Computed values

intermetallic SrPd$_2$Al$_5$ (Immm) / DFT-r2SCAN / elastic stiffness C11 138 GPa / elastic stiffness C12 58.1 GPa / elastic stiffness C13 43.3 GPa / elastic stiffness C22 154 GPa / elastic stiffness C23 61.2 GPa / elastic stiffness C33 139 GPa
intermetallic Pd$_4$Cu$_4$Zn (I4/mmm) / DFT-r2SCAN / formation energy from the elements -0.2 eV atom⁻¹
sodium bismuth scandium telluride Na$_3$BiSc$_2$Te$_6$ (C2/m) / r²SCAN+rVV10 / electric field gradient V$_{zz}$ at Bi -7.58 ×10²¹ V/m² / asymmetry parameter of the electric field gradient at Bi 0.00 / modulus of the bismuth nuclear quadrupole coupling e²Qq/h 77.4 MHz / highest zero-field quadrupole resonance frequency of the Bi nuclei 12.9 MHz / electric field gradient V$_{zz}$ at Sc -0.105 ×10²¹ V/m² / asymmetry parameter of the electric field gradient at Sc 0.07
CuCoTeO$_6$ (Pc) / r²SCAN+U / elastic stiffness C11 253 GPa / elastic stiffness C12 178 GPa / elastic stiffness C13 122 GPa / elastic stiffness C22 257 GPa / elastic stiffness C23 128 GPa / elastic stiffness C33 456 GPa
NaZnVO4 (I-4) / DFT-r2SCAN / average partial charge on sodium by Bader partitioning 0.90 e / average partial charge on zinc by Bader partitioning 1.38 e / average partial charge on vanadium by Bader partitioning 2.25 e / average partial charge on oxygen by Bader partitioning -1.13 e
SrZnNi(PO$_4$)$_2$ (P$\bar{1}$) / r²SCAN+U / formation energy from the elements -2.5 eV atom⁻¹
magnesium scandium niobium nitride Mg$_4$ScNb$_3$N$_8$ (R$\bar{3}$m) / DFT-r2SCAN / density of electronic states at ε$_F$ 0.23 per eV per atom
gadolinium yttrium oxide GdY$_3$O$_6$ (C2) / DFT-r2SCAN / elastic stiffness C46 -0.3 GPa
NbPd3Se4 (P-43m) / r²SCAN+rVV10 / electric field gradient V$_{zz}$ at Nb 0.00 ×10²¹ V/m² / electric field gradient V$_{zz}$ at Se -17.5 ×10²¹ V/m² / asymmetry parameter of the electric field gradient at Se 0.00
C$_{12}$H$_{14}$Cl$_2$N$_2$O$_2$ (C2/c) / r²SCAN+rVV10 / N 2p electron count per atom (filled states) 3.7 / occupied N 2p band centre relative to the VBM -5.17 eV / Cl 3p electron count per atom (filled states) 5.1 / occupied Cl 3p band centre relative to the VBM -2.54 eV
gadolinium osmium boride GdOs$_2$B$_2$ (Fddd) / DFT-r2SCAN / electric field gradient V$_{zz}$ at Gd -12.4 ×10²¹ V/m² / asymmetry parameter of the electric field gradient at Gd 0.57 / modulus of the gadolinium nuclear quadrupole coupling e²Qq/h 382 MHz / highest zero-field quadrupole resonance frequency of the Gd nuclei 201 MHz / electric field gradient V$_{zz}$ at B -1.40 ×10²¹ V/m² / asymmetry parameter of the electric field gradient at B 0.62
scandium zirconium palladium oxide Sc$_2$ZrPdO (P4/mmm) / DFT-r2SCAN / reflectivity at 450 nm 50 % / reflectivity at 550 nm 56 % / reflectivity at 633 nm 46 % / reflectivity at 650 nm 47 %
intermetallic WNi$_6$Cu (P4/mmm) / DFT-r2SCAN / elastic stiffness C11 321 GPa / elastic stiffness C12 193 GPa / elastic stiffness C13 197 GPa / elastic stiffness C33 305 GPa / elastic stiffness C44 148 GPa / elastic stiffness C66 133 GPa
Mo2Co3Ir3 (Pm) / DFT-r2SCAN / volume per atom 13 Å3/atom
intermetallic Ca$_4$Ag$_2$AuZn (R$\bar{3}$m) / DFT-r2SCAN / computed band gap with SOC 0.00 eV
thorium bismuth nitride Th$_3$Bi$_2$N$_2$ (C2/m) / r²SCAN+rVV10 / modulus of the nitrogen nuclear quadrupole coupling e²Qq/h 0.420 MHz / highest zero-field quadrupole resonance frequency of the N nuclei 0.326 MHz
intermetallic Ca$_2$NiRh$_2$ (Immm) / DFT-r2SCAN / average partial charge on calcium by Bader partitioning 1.33 e / average partial charge on nickel by Bader partitioning -0.45 e / average partial charge on rhodium by Bader partitioning -1.10 e
C$_{12}$H$_{12}$CdI$_2$N$_6$ (P$\bar{1}$) / r²SCAN+rVV10 / band gap pressure coefficient -237 meV/GPa / computed ∂E$_g$/∂(ln V) 3.17 eV / computed hydrostatic deformation potential of the lowest direct gap (dE/d ln V) 3.17 eV / bulk modulus under hydrostatic loading 13.4 GPa
calcium tin selenide CaSn$_2$Se$_3$ (Immm) / r²SCAN+rVV10 / m$_h$* along b 0.079 m_0 / hole effective mass along the a axis 0.29 m_0 / m$_h$* along c 0.33 m_0
calcium tantalum germanide CaTaGe (P4/nmm) / DFT-r2SCAN / elastic stiffness C11 113 GPa / elastic stiffness C12 80.4 GPa / elastic stiffness C13 35.3 GPa / elastic stiffness C33 101 GPa / elastic stiffness C44 50.7 GPa / elastic stiffness C66 86.3 GPa
strontium copper antimonide SrCu$_2$Sb$_2$ (C2/m) / DFT-r2SCAN / ε′(633 nm) 8.6 / imaginary permittivity ε″ at 633 nm 20
green phase BaTm$_2$CuO$_5$ / r²SCAN+U / average partial charge on barium by Bader partitioning 1.54 e / average partial charge on thulium by Bader partitioning 2.16 e / average partial charge on copper by Bader partitioning 1.07 e / average partial charge on oxygen by Bader partitioning -1.39 e
intermetallic SrPt$_2$Al$_5$ (Immm) / DFT-r2SCAN / average partial charge on strontium by Bader partitioning 1.39 e / average partial charge on platinum by Bader partitioning -4.25 e / average partial charge on aluminum by Bader partitioning 1.42 e
PmSnSbO$_6$ (P$\bar{3}$1c) / DFT-HSE06 (remark: 4f levels left out) / computed smallest valence-to-conduction band separation at the same k-point 5.08 eV / computed band gap with SOC 5.00 eV / computed lowest direct energy gap with spin–orbit effects 5.07 eV